First-principles data

With GFN1-xTB (tight binding), we obtain for Ge5CSi10 in P1 a V/N of 21 Å^3/atom. With PET-OMat-S (machine-learned potential), we obtain for GeC5 in P3m1 (-1.2% biaxial strain in the (0001) plane) a V/N of 8 Å^3/atom. With TPSS, we obtain for KZn2 in Fd-3m a V/N of 23 Å^3/atom. Calculations on In4PAs2Sb in P3m1 with optB88-vdW yield a V/N of 31 Å^3/atom.